{"compound": "ordered Ga0.25Al0.75P0.25As0.75(010) slab", "space_group": "Cm, monoclinic", "system": "film 10.0 angstroms in thickness", "method": "HSE06@PBE", "E_vac − E_CBM [eV]": 4.21}
{"compound": "BiSbSeTe2", "space_group": "R3m", "system": "sheet, 1 layer", "method": "HSE06 hybrid DFT", "remark": "doubtful", "E_vac − E_CBM [eV]": 4.31}